Sc2GaN3 [Pmmm] was studied in DFT-PBEsol, where its lowest Γ-point phonon frequency excluding acoustic modes (imaginary reported as negative) equals -82.30 cm-1.
InAsSSe3 [P1] was studied in TM (remark: doubtful), where its harmonic average of the effective mass of holes over crystal directions equals 0.416 m_0.
Within SOGGA, MgScPdNi [F-43m] (remark: without LO-TO splitting) is found to have an ω_max(Γ) of 295 cm-1.
Within SevenNet-l3i5+D3(BJ) (machine-learned potential), PbTa2O6 (lead metatantalate) [#123] (+1.5% uniaxial strain along [001]) is found to have an energy relative to the unstrained structure of 2.694 meV/atom and a uniaxial normal stress (compression negative) of 3.942 GPa.
Within HISS, Al2 Ru3 Ta1 Ti4 [#99] is found to have a density of states within about 0.2 eV of the Fermi energy of 0.745 states/eV per atom.
Within DFT-HSE06, Al6 As2 P3 Sb1 [#8] (on the lattice of Ga6P3SbAs2) is found to have a theoretical VBM–CBM gap of 1.76 eV.
Within r2SCAN+D3(BJ), Bi1 F12 Mg1 Sb1 [#1] is found to have an average distance from Sb to its 6 nearest neighbors of 1.901 angstrom.
Within PET-OMat-S (machine-learned potential), RuGa2 [Fddd] (at 4.5 GPa) is found to have an atomic volume of 14.1 Å^3/atom.
Ba1 Ga1 Zn1 [#194] was studied in PET-OMat-S (machine-learned potential), where its elastic stiffness c44 equals 13.38 GPa, its Poisson's ratio (Voigt–Reuss–Hill average) equals 0.332, its longitudinal wave speed c_L in a polycrystal equals 3.066 km s⁻¹, its S-wave velocity of the polycrystalline material equals 1.540 km s⁻¹ and its Θ_D (elastic) equals 166.1 K.
Ir2 Mn3 Rh1 Sn3 Ti3 [#44] was studied in r2SCAN+rVV10, where its theoretical VBM–CBM gap equals 0.34 eV.
Within DFT-HSE06, Nb5Mo3 [P4/mmm] (at 4.5 GPa) is found to have a lowest Γ-point phonon frequency excluding acoustic modes (imaginary reported as negative) of 49.29 cm-1.
V8N [Fm-3m] was studied in optB86b-vdW, where its density of states within about 0.2 eV of the Fermi energy equals 1.563 states/eV per atom.